Simulation summary

Calculations on orthorhombic AgGa₂Al₅ [Fmmm, #69] with PBEsol yield a formation energy per atom of 0.0 eV/atom. Calculations on monoclinic MgV₂O₆ [C2/m, #12] ((001) plane strained biaxially by +0.8%) with r2SCAN (remark: doubtful: this method may have relaxed the cell to another structure than the given one) yield a static dielectric constant of 11. With PET-MAD-S 1.6+D3(BJ) (machine-learned potential), we obtain for trigonal CsK₂Br₃ [P3̄m1, #164] a formation energy per atom of -2.2 eV/atom. With r2SCAN, we obtain for tetragonal RhPt₄Al₅ [P4/mmm, #123] (with the lattice vectors of RhNi₄Al₅) a DOS within ~0.2 eV of EF of 0.355 states/eV per atom. With rVV10, we obtain for HfCl2Br2 [P2/c] an average volume per atom of 30 Å³/atom. Calculations on orthorhombic BaAg₂SiSe₄ [I222, #23] with SCAN (remark: doubtful: it includes the strain energy of another functional's geometry) yield a formation energy per atom of -0.9 eV/atom. Calculations on rhombohedral HfSeH₂ [R3m, #160] ((0001) plane strained biaxially by -1.5%) with MACE-MPA-0 (machine-learned potential) yield an average volume per atom of 12 Å³/atom. Calculations on CrB-type YGe [Cmcm, #63] with LDA yield an average volume per atom of 21 Å³/atom. Calculations on trigonal SrLaAg₂Sb₂ [P3̄m1, #164] with PET-MAD-S 1.6 (machine-learned potential) yield a C44 of 28.70 GPa, a νH of 0.266, a polycrystalline longitudinal sound velocity of 3.493 km/s, a polycrystalline transverse sound velocity of 1.971 km/s and an elastic-constant Debye temperature TD of 215.5 K. Calculations on Hf3CO2 [Immm] (+2% biaxial strain in the (001) plane) with HSE06 yield a calculated band gap of 0.0 eV. With HSE06, we obtain for MgHf4InC2 [P-6m2] a calculated band gap of 0.0 eV. With MACE-MPA-0 (machine-learned potential), we obtain for InAl3N2As2 [P3m1] (+3.6% shear strain between [1-100] and [11-20]) a lowest ω_opt(Γ) (< 0 if imaginary) of 58.58 cm^-1.